According to r2SCAN meta-GGA, LiTiO2 (Pmmn) has a formation energy of -2.83 eV/atom.

At the r2SCAN meta-GGA level, Ho$_5$CuBi$_3$ (P6$_3$/mcm, no. 193) shows a shear modulus of 29 GPa and a Young's modulus of 76 GPa.

At the r2SCAN meta-GGA level, IrSi$_3$As$_3$ (P1, no. 1) shows a bulk modulus of 123 GPa.

According to r2SCAN meta-GGA, ordered Sn$_{0.25}$Ge$_{0.75}$O$_2$ (Cmmm, no. 65) (temperature: 300, carriers: electrons, doping: 19) has a ratio of the best axis's peak power factor with electrons at 300 K by AMSET to the worst axis's at that doping of 1.2, a peak figure of merit with electrons at 300 K for an assumed lattice of 0.11, an electrons' deformation potential of 12.5 eV, an electronic permittivity, as AMSET was given it of 4.1, a static permittivity, as AMSET was given it of 13.5 and a polar phonon's effective energy of 76 meV.

At the r2SCAN meta-GGA level, CoGa$_4$N$_5$ (P3m1, no. 156) (remark: the magnetic order is undecided) shows a net magnetic moment of 0.00 μB/atom.

At the r2SCAN meta-GGA level, the (001) surface of Ba2CuO4 (I4/mmm) shows a work function of 3.19 eV.

At the PBEsol+DMFT at 600 K with no U on the anions, paramagnetic, at long wavelengths level, FePt3O6 (Cmmm) (double counting: following, bands: pbesol, kelvin: 600, wavelength: 633) shows a long-wave refractive index by DMFT of 3.69.

At the r2SCAN meta-GGA level, Ir$_7$Si (P4/mmm, no. 123) shows a density of 20.39 g/cm³, a cohesive energy of 6.87 eV/atom and a states at Fermi level of 0.882 per eV per atom.